{"formula": "(041) Mn2CoSn3 surface", "sg": "Cmmm, no. 65", "xc": "DFT-r2SCAN", "γ_surf [J m⁻²]": 1.00}